formula & space group & functional & remark & energy relative to the composition-weighted average of Hf₆CN₅ and Zr₆CN₅ in their C2/m forms [meV/atom] \\
\hline
Hf₅ZrCN₅ & Cm & WC & doubtful: it includes the strain energy of another functional's geometry & -4.791 \\